Simulation summary

crystal	symmetry	case	theory	remark	result
wurtzite AlN	P63mc	B on Al's site next to a vacancy of Al, charge 0, C1 symmetry	DFT (r2SCAN)	the ground state's spin is unsure	smallest bond length r(B–N) at the defect centre 1.589 Å; net integrated spin magnetization 3 Bohr magnetons
h-BN	-	pair made of a B antisite on the N site and a N antisite on the B site, at the experimental lattice parameters, q = 0, point group C1, nearly Cs	RPBE	-	minimum B-N bond distance at the defect in the 96-site cell with one k-point 1.346 Å